tantalum at the coincidence-lattice interface of molybdenum (110) with the (0001) face of β-phase Si3N4 (solute coverage 1 atom per 1.05 nm², 15:2 coincidence cell, 19.5° rotation, Si3N4 strained 3.6% and 1.5%) was studied in r²SCAN (remark: not checked against measurements; an idealized interface, with no sites tried inside the Si3N4; the fracture surfaces are metastable; the parted face has a broken bond, near which the guest sits; includes a transfer of charge that parted faces wouldn't have), where its E_seg^FS, solute from a bulk substitutional site in Mo to the Si3N4 fracture surface (negative = binding) equals -0.97 eV.
Within r²SCAN, Ru at the coincidence interface of Mo(110) with bcc Ta(110) (one solute atom per 0.63 nm², matched at 9:8 surface cells, rotated by 19.5°, Ta strained by 1.1% and 1.1%) (remark: not checked against measurements; an idealized interface, with no sites tried inside the Ta; an atom of the conductor has entered the other material) is found to have a ΔE_seg at the Ta fracture surface, referenced to the substitutional solute in bulk Mo (< 0 favors segregation) of -2.01 eV.
Within r²SCAN, Ga at the Σ3 (110) twist grain boundary in bcc Mo (one solute atom per 0.84 nm²) (remark: not checked against measurements) is found to have a segregation energy to the free surface, referenced to a substitutional solute in bulk Mo, most favourable site on either fracture surface (negative favours segregation) of -1.22 eV.